With PBEsol, we obtain for S6TiV5 (P-31m, #162) (remark: doubtful: the cell and its end members may not have kept one structure) an energy of mixing from TiS and VS in the P63/mmc structure of 5.412 meV/atom.